monoclinic MoIrPd (space group P2/m, No. 10) was studied in r²SCAN, where its B0 equals 265 GPa.
cubic LiCu3HfS4 (space group P-43m, No. 215) was studied in r²SCAN, where its E_form equals -0.94 eV/atom.